Crystal  Space group  Case  Functional  Result
Cu2GeSSe2  Cmc2_1, no. 36  +1.2% biaxial strain in the (010) plane  vdW-DF-C09  energy relative to the unstrained cell 2.172 meV/atom; mean in-plane stress, positive in tension 1.334 GPa
Ba2ErPO6  Fm-3m, no. 225  +1.6% uniaxial strain along [110]  PET-OMat-S (machine-learned potential)  energy relative to the unstrained cell 2.447 meV/atom; uniaxial stress, positive in tension 3.691 GPa
YScIn2N4  P4mm, no. 99  +2% biaxial strain in the (001) plane  vdW-DF3-opt1  energy relative to the unstrained cell 8.306 meV/atom; mean in-plane stress, positive in tension 5.142 GPa
In2Al2NP3  Pmm2  -3% uniaxial strain along [010]  PET-OMAD-S (machine-learned potential)  energy relative to the unstrained cell 6.827 meV/atom; uniaxial stress, positive in tension -3.747 GPa